First-principles data

## tetragonal As2 Ba1 Ca2 O1 Sr1 in I4mm, No. 107
MACE-MPA-0 (machine-learned potential) results
cell volume per atom: 26.3 Å^3/atom

## 3R-TaS₂, uniaxial strain ∥ [0001]: -2%
optB88-vdW results
N(E) within ~0.2 eV of EF: 0.807 states/eV per atom
Fermi velocity averaged over the Fermi surface: 2.540 10⁵ m/s
total energy per atom referenced to zero strain: 1.537 meV/atom
uniaxial stress σ (positive in tension): -1.307 GPa